Calculated properties

## InGa4P3NSb [Cm]
WC results
remark: doubtful: it includes the strain energy of another functional's geometry
formation energy referenced to the Imm2 phases of InGa4P4Sb and InGa4N4Sb: 74.59 meV per atom